Calculated properties

* gaseous SnO(OH), name: hydroxooxotin: binary-encounter-Bethe (BEB) theory on G0W0 levels//ωB97X-D3(BJ) (remark: not checked against measurements) electron energy at the ionization cross section maximum 78 eV